First-principles data

Q: What does PBE0-D3(BJ)//ωB97X-D3(BJ) give for the gas-phase ion-pair formation e⁻ + Co(SiH3)(CO)4 → Co(CO)4⁺ + SiH3⁻ + e⁻ (remark: not checked against measurements; the double hybrid and the other functionals disagree; a ground state's spin is unsure)?
A: The thermochemical threshold at 0 K is 8.40 eV.

Q: What does PBE0-D3(BJ)//ωB97X-D3(BJ) give for the gas-phase dissociative electron attachment e⁻ + MoO(OH) → MoO + OH⁻ (remark: not checked against measurements)?
A: The thermochemical threshold at 0 K is 3.24 eV.

Task: estimate the B2GP-PLYP-D3(BJ)//ωB97X-D3(BJ) result for the gas-phase dissociative ionization e⁻ + SnH2(tBu) → SnH2 + tBu⁺ + 2 e⁻ (remark: not checked against measurements).
Answer: thermochemical threshold at 0 K 8.07 eV

Task: estimate the r²SCAN-D4//ωB97X-D3(BJ) result for the gas-phase ion-pair formation e⁻ + InOBr → InBr⁺ + O⁻ + e⁻ (remark: not checked against measurements).
Answer: thermochemical threshold at 0 K 10.09 eV

Task: estimate the B2GP-PLYP-D3(BJ)//ωB97X-D3(BJ) result for the gas-phase dissociative electron attachment e⁻ + BH2(vinyl) → BH(vinyl)⁻ (rearranged) + H (remark: not checked against measurements).
Answer: thermochemical threshold at 0 K 2.16 eV

Q: What does r²SCAN-D4//ωB97X-D3(BJ) give for the gas-phase dissociative ionization e⁻ + TiHCl3 → TiHCl2⁺ + Cl + 2 e⁻ (remark: not checked against measurements; a ground state's spin is unsure)?
A: The thermochemical threshold at 0 K is 12.89 eV.

Task: estimate the ωB97M-V//ωB97X-D3(BJ) result for the gas-phase dissociative electron attachment e⁻ + HfBr(NMe2)2 → HfBr(NMe2) + NMe2⁻ (remark: not checked against measurements; the spin-orbit correction may lower a closed shell slightly too much).
Answer: thermochemical threshold at 0 K 3.36 eV

Q: What does PBE0-D3(BJ)//ωB97X-D3(BJ) give for dissociative electron ionisation of isolated C2H5I to CH2ICH2⁺ + H + 2e⁻ (cation rearranged) (parent molecule: iodoethane)?
A: The thermochemical threshold at 0 K is 11.30 eV.

Q: What does B2GP-PLYP-D3(BJ)//ωB97X-D3(BJ) give for the gas-phase dissociative electron attachment e⁻ + SeCl(NMe2) → Se(NMe2) + Cl⁻ (remark: not checked against measurements)?
A: The thermochemical threshold at 0 K is -1.03 eV.

Task: estimate the ωB97M-V//ωB97X-D3(BJ) result for the fragmentation of an isolated GaH2(AsH3) molecule into GaH2⁻ and AsH3 upon electron attachment (remark: not checked against measurements).
Answer: thermochemical threshold at 0 K -0.90 eV

Task: estimate the PBE0-D3(BJ)//ωB97X-D3(BJ) result for the gas-phase dissociative electron attachment e⁻ + MoCp2(OH) → MoCp(OH) + Cp⁻ (remark: not checked against measurements).
Answer: thermochemical threshold at 0 K 1.37 eV

Q: What does r²SCAN-D4//ωB97X-D3(BJ) give for the gas-phase ion-pair formation e⁻ + CoMe(CO)4 → CoMe(CO)3⁻ + CO⁺ + e⁻ (remark: not checked against measurements; the double hybrid and the other functionals disagree)?
A: The thermochemical threshold at 0 K is 13.56 eV.

Task: estimate the ωB97M-V//ωB97X-D3(BJ) result for the gas-phase dissociative electron attachment e⁻ + MoO2Cl(OMe) → MoO2Cl⁻ + OCH3 (remark: not checked against measurements; unsure, as CCSD(T) disagrees; a ground state's spin is unsure).
Answer: thermochemical threshold at 0 K 1.48 eV

Task: estimate the CCSD(T)//ωB97X-D3(BJ) result for e + WCl4 → Cl + WCl3+ + 2e (dissociative ionization, gas phase) (remark: not checked against measurements; a ground state's spin is unsure).
Answer: thermochemical threshold at 0 K 11.99 eV

Task: estimate the PBE0-D3(BJ)//ωB97X-D3(BJ) result for the gas-phase dissociative electron attachment e⁻ + ZnEt(NEt2) → Zn(NEt2) + C2H5⁻ (remark: not checked against measurements).
Answer: thermochemical threshold at 0 K 3.29 eV

Task: estimate the ωB97M-V//ωB97X-D3(BJ) result for the dissociation of an isolated SO2 molecule into SO and O⁻ upon capture of a free electron (remark: not checked against measurements).
Answer: thermochemical threshold at 0 K 4.05 eV